## O interstitial at the asymmetric Σ23 (5 -14 3)/(-5 -13 6) grain boundary in bcc Mo (40.5° misorientation), site ranked 8 of 86 from the most stable by a learned potential, 0.66 solute atoms per nm²
RPBE results
remark: not checked against measurements
segregation energy from its most stable site in bulk Mo (negative if bound): -2.02 eV